DFT results

crystal; symmetry; theory; bulk modulus K [GPa]
PtBr2ClI; C2/m, #12; PET-OMAD-S+D3(BJ) (machine-learned potential); 35